DFT results

Calculations on Nb_Hf in HfIrCu4 (F-43m) (1/4 substitution) with BEEF-vdW yield an electronic density of states near the Fermi level (within about 0.4 eV) of 0.570 states/eV per atom.
With r2SCAN+rVV10, we obtain for the (1 0 0) facet of Ir3Rh (I4/mmm) (7.6 Å thick) a theoretical band gap Eg of 0.00 eV.
Calculations on neutral V_In in Cs2InF5 (P4/mmm) (32-atom supercell, elemental reference states) with HSE06 hybrid DFT yield a defect formation energy of 13.89 eV.
With DFT-LDA, we obtain for Si2CSn (Fmm2) (remark: doubtful: it includes the strain energy of another functional's geometry) an E_form of 0.41 eV atom⁻¹.
With r2SCAN meta-GGA, we obtain for the (1 1 0) facet of LaYAgAl (F-43m) (10.4 Å thick) a surface formation energy of 0.96 J m-2.
With DFT (PBEsol), we obtain for Sr5Ta4O15 (P-3m1) a mean atomic volume of 13.2 Å³/atom.
Calculations on Ca2Sc3InO8 (Cm) with HSE06 hybrid DFT yield an excess enthalpy over a mechanical mixture of Cmcm CaSc2O4 and Cmcm CaIn2O4 of 7.858 meV/atom.
Calculations on the (1 0 0) facet of TbNi2P2 (I4/mmm) (5.7 Å thick) with PBEsol+SOC yield an electronic density of states near the Fermi level (within about 0.2 eV) of 1.960 states/eV per atom, a maximum site-projected spin moment of 5.735 μ_B and a largest single-atom μ_orb (magnitude) of 1.890 μ_B.
With rev-vdW-DF2, we obtain for As_Se (site 1 of 5) in Nb2W2S3Se5 (Pm) (1/10 substitution) an electronic density of states near the Fermi level (within about 0.4 eV) of 0.482 states/eV per atom.
With r2SCAN meta-GGA, we obtain for a neutral Sr vacancy (16-fold site) in Sr5Al5Sn (P-6m2) (44-atom cell, from the pure elements) a defect formation energy of 1.61 eV.
With BEEF-vdW, we obtain for Y6MoO12 (R-3) a theoretical largest energy gap near the Fermi level of 2.341 eV and a theoretical energy gap between occupied and unoccupied states of 2.341 eV.
Calculations on neutral H_i in Cs5F4Cl (C2/m) (30-atom supercell, elemental reference states) with DFT-LDA (remark: doubtful: it includes the strain energy of another functional's geometry) yield a defect formation energy of 2.60 eV.
With r2SCAN meta-GGA, we obtain for the (11-20) facet of ScPdSi (P-6m2) (6.3 Å thick) (remark: doubtful: the cells may differ in a second way, such as a distortion that only some of them made, so their differences needn't come from the stated change) a surface formation energy of 1.70 J m-2.
Calculations on neutral Vac_O (3-fold site) in SrSiV2O8 (P-3) (36-atom host supercell) with DFT (PBEsol) (remark: doubtful: the result may have an error that comes from the set-up or the analysis) yield a maximum site-projected spin moment of 0.608 μ_B.
With DFT (PBEsol), we obtain for ScHfMn4 (F-43m) a cell parameter a of 6.861 Å.
Calculations on the (1 0 0) facet of MgAg2Cu (I4/mmm) (10.0 Å thick) with TM (remark: doubtful: it includes the strain energy of another functional's geometry) yield a surface formation energy of 1.36 J m-2.
Calculations on the (100) surface of CsAlCl4 (Pnma) (17.5 Å film) with HSE06 hybrid DFT yield a theoretical min. direct gap of 6.628 eV.
Calculations on PtPS (P213) with r2SCAN+D3(BJ) yield a mean atomic volume of 16.4 Å³/atom.
Calculations on neutral V_Zr in a sheet of ZrSnS4 (36-atom host supercell) with HSE06 hybrid DFT yield a geometric thickness (center to center of the outermost atoms) of 3.246 Å, a mean outward NN displacement Δr around the defect of -0.315 Å and a maximum host-atom displacement of 2.039 Å.
Calculations on the (100) surface of ScFeSi (I4/mmm) (7.7 Å film) with r2SCAN meta-GGA yield a net spin moment of 0.54 μB per atom.
With DFT (PBEsol), we obtain for Ni_Ti (12-fold site) in Ti5Se4 (I4/m) (1/15 substitution) an energy of substitution of 0.85 eV.
Calculations on W_Bi in Sr2LuBiO6 (R-3) (1/4 substitution) with HSE06 hybrid DFT yield a theoretical largest energy gap near the Fermi level of 3.104 eV and a theoretical energy gap between occupied and unoccupied states of 0.000 eV.
Calculations on the (0 0 1) facet of VW5Mo6 (Immm) (19.9 Å thick) with r2SCAN+SOC (remark: doubtful: it includes the strain energy of another functional's geometry) yield a surface formation energy of 3.26 J m-2.
With r2SCAN+SOC, we obtain for W8Mo (I4/mmm) an electronic density of states near the Fermi level (within about 0.2 eV) of 0.386 states/eV per atom.
With HSE06 hybrid DFT, we obtain for a (110) film of Ti2ZnGe3 (about 8 Å thick (on the ordered crystal's own axes), with Mn for the outermost Ti) an electronic density of states near the Fermi level (within about 0.2 eV) of 0.312 states/eV per atom, an electron spin polarization in an energy window around EF of -0.84 % and a maximum site-projected spin moment of 3.969 μ_B.
Calculations on the (010) surface of WMoGe2Si2 (Amm2) (9.2 Å film) with r2SCAN meta-GGA yield a surface formation energy of 2.04 J m-2.
Calculations on BaCoSi2 (Pmmn) with DFT (PBEsol) (remark: without LO-TO splitting) yield an ω_max(Γ) of 402 cm-1.
Calculations on the (100) surface of Ti2RhSi2 (P4/mbm) (6.1 Å film) with vdW-DF3-opt1 (remark: doubtful: it includes the strain energy of another functional's geometry) yield a surface formation energy of 2.49 J m-2.
With HSE06 hybrid DFT, we obtain for the (110) surface of Ca3SnSe4 (P4/mmm) (5.9 Å film) a theoretical min. direct gap of 2.296 eV.
With DFT (PBEsol), we obtain for the (0 1 0) facet of La2PtSn2 (C2/m) (9.3 Å thick) an electronic density of states near the Fermi level (within about 0.2 eV) of 0.913 states/eV per atom.
With r2SCAN meta-GGA, we obtain for Pd2TeSe6 (P-31m) a theoretical band gap Eg of 0.00 eV.
Calculations on Cs2UI2Br4 (I4/mmm) with AM05+U+SOC (remark: doubtful) yield a conduction-band effective mass of 6.70 mₑ.